Computed values

According to LDA + Landauer transport, the Mo/MoO3/Mo via interface, bcc (110) on both sides, with ≈7 Å of melt-quenched MoO3 (ground state among 3 small samples only, first-named layer at the bottom, close-packed rows parallel across the stack) (remark: the same calculation in r2SCAN missed its lab check on sharp joins of pure metals; a learned potential made the glass; the film has reacted with the leads; its magnetic state is unsure) has a resistance–area product (RA) of 4.38 fΩ m², a mean electron reflectivity of 84.1 % and a Landauer conductance per unit area of 0.1919 ×10¹⁵ S/m².